Calculated properties

With r2SCAN, we obtain for Mg2Cd2HgS5 [Imm2] (remark: without LO-TO splitting) a highest optical phonon frequency at Γ of 359 cm⁻¹.